## hydroxyl-covered monoclinic HfO2(-111) with OH densities of 2.3 nm⁻² (terminal) and 2.3 nm⁻² (bridging), surface Hf atom (bonded to 6 O, and to N of the adsorbate; 1.8 Å below the adsorbate-free surface's top heavy atom) beside intact adsorbed BuNH2, adsorbed at an areal density of 0.76/nm²
PBEsol ΔSCF on r²SCAN+rVV10 geometries results
remark: its lab check passed, but had no case like this; its calibration, in a metal, may not carry over; less sure for a transition metal in a compound
core-level Hf 4f7/2 binding energy (from the vacuum level of the adsorbate-free surface, calibrated to one measured line): 21.04 eV

## 4H-SiC (P63mc), Sr on Si's site, on the 2a site with 4 C neighbours at a mean 1.88 Å
HSE06 results
distance from the Sr atom to its nearest neighbour, C (charge -1): 2.29 Å
displacement of the Sr atom from the lattice site (charge -1): 0.17 Å